compound; symmetry; system; functional; remark; result
B2 scandium antimonide; -; -; HSEsol; doubtful; mean magnitude of the group velocity on the Fermi surface 3.195 10⁵ m/s
C8H6Te2; P21/c, monoclinic; -; HSE06+D3(BJ); without LO-TO splitting; highest phonon wavenumber at q = 0 (without LO–TO splitting) 3242 cm^-1
Rb2SiSb2; Ibam, orthorhombic; -; LDA; -; atomic volume 36 Å³ per atom
Ga7P2Bi4Sb; R3m, rhombohedral; -; PET-OMAD-S (machine-learned potential); -; lowest optical phonon frequency at Γ (imaginary shown as negative) 19.48 cm^-1
ZrGe2O6; P-31m, trigonal; -; PBEsol; -; atomic volume 10 Å³ per atom
intermetallic RuNi12Ga3; P4/mmm, tetragonal; -; r2SCAN; -; magnetization M 0.4 μB per atom
Co6NiTa2V2; P3m1; -4.5% biaxial strain in the (0001) plane; r²SCAN+rVV10; -; "density of states within about 0.4 eV of the Fermi energy 0.737 states/eV per atom; energy relative to the unstrained structure 82.37 meV/atom; ⟨σ∥⟩ (tension positive) -24.94 GPa"
Sn3S2Te4; P3m1, trigonal; +3% uniaxial strain parallel to [11-20]; rev-vdW-DF2; doubtful; energy relative to the unstrained structure 2.936 meV/atom
intermetallic Sc3Au2In; P4/mmm, tetragonal; -; revTPSS; -; theoretical electronic band gap 0.0 eV
CO2 (carbon dioxide); Cmce, orthorhombic; -; r²SCAN+rVV10; -; directional harmonic mean hole mass ⟨1/mh*⟩⁻¹ 2.678 m0
SrZrF6 (strontium hexafluorozirconate); R-3, rhombohedral; -; r²SCANh; -; theoretical electronic band gap 8.9 eV
MnTeS2; R-3m, rhombohedral; ε_biax = -1% in the (0001) plane; HSE06; -; theoretical electronic band gap 0.0 eV
Ca2Au4AgSn3; P-4m2; -; HSE06; -; atomic volume 24 Å³ per atom
ScRuZn5; P4/mmm; -1.2% biaxial strain in the (001) plane; HSE06; -; atomic volume 17 Å³ per atom
Ni3Ag6In2; C2/m; -; r2SCAN; -; enthalpy of formation 0.1 eV per atom
Pt3TeSSe4; P3m1; -; r2SCAN; doubtful: it includes the strain energy of another functional's geometry; enthalpy of formation -0.4 eV per atom